transition-state theory on rev-vdW-DF2//r2SCAN+rVV10 (no better than guessing on published processes) predicts that the initial uptake of dichlorobis(cyclopentadienyl)hafnium with no inhibitor on clean Cu(111) compared with amorphous HfO2 with an OH density of 6.7 nm⁻² (precursor pressure at the surface 10 Pa) (remark: this method missed its lab check on sticking probabilities; first steps on ideal surfaces, not a film's selectivity; one patch of a glass that a learned potential made; the limits are for a further step that takes 1 s or no time; this approach missed its lab check on selectivity; uptake on Cu(111) may be too high) has a lower limit of log10 of the uptake rate on Cu(111) over that on HfO2 (150 °C) of -9.4, a lower limit of log10 of the uptake rate on Cu(111) over that on HfO2 (250 °C) of -9.4, a lower limit of log10 of the uptake rate on Cu(111) over that on HfO2 (350 °C) of -8.1, a upper limit of log10 of the uptake rate on Cu(111) over that on HfO2 (150 °C) of -2.5, a upper limit of log10 of the uptake rate on Cu(111) over that on HfO2 (250 °C) of -2.3 and a upper limit of log10 of the uptake rate on Cu(111) over that on HfO2 (350 °C) of -2.1.